First-principles data

Q: What does r2SCAN with the gap of G0W0@r2SCAN, with independent particles give for BaSrMgMoO6 [F-43m] (gap: G0W0, wavelength: 248, period: 100, width: 30, height: 150)?
A: The film refractive index at 248 nm is 2.89 and the k_film(248 nm) is 1.13.

Q: What does r2SCAN with the gap of HSE06, with independent particles give for Ag4Cd4Ga3AlTe6Se6 [P1] (gap: HSE06, wavelength: 248, period: 100, width: 27, height: 150)?
A: The film refractive index at 248 nm is 2.79 and the k_film(248 nm) is 1.60.

Task: estimate the PBEsol with the gap of HSE06, with independent particles result for ZnZr4N6 [C2/m] (gap: HSE06, wavelength: 248, period: 100, width: 30, height: 150).
Answer: film refractive index at 248 nm 3.07 and k_film(248 nm) 1.71

Q: What does r2SCAN with the gap of HSE06, with independent particles give for Li14Mg4Cd2ZnSi7Te28 [I-4] (gap: HSE06, wavelength: 248, period: 100, width: 30, height: 150)?
A: The film refractive index at 248 nm is 2.78 and the k_film(248 nm) is 1.60.

Q: What does r2SCAN with the gap of HSE06, with independent particles give for niobium(V) oxynitride [I41md] (gap: HSE06, wavelength: 248, period: 100, width: 30, height: 150)?
A: The film refractive index at 248 nm is 2.97 and the k_film(248 nm) is 2.14.

Q: What does r2SCAN+U with the gap of G0W0@r2SCAN, with independent particles give for Ti3V2O11 [C2/c] (gap: G0W0, wavelength: 248, period: 100, width: 30, height: 150)?
A: The film refractive index at 248 nm is 2.74 and the k_film(248 nm) is 1.74.

Task: estimate the r2SCAN with the gap of HSE06, with independent particles result for ScInMoO6 [Pbcn] (gap: HSE06, wavelength: 248, period: 100, width: 30, height: 150).
Answer: film refractive index at 248 nm 2.52 and k_film(248 nm) 1.65

Task: estimate the r2SCAN with the gap of HSE06, with independent particles result for CaBi4Nb2O11Te [Pmc21] (gap: HSE06, wavelength: 248, period: 100, width: 30, height: 150).
Answer: film refractive index at 248 nm 2.92 and k_film(248 nm) 1.56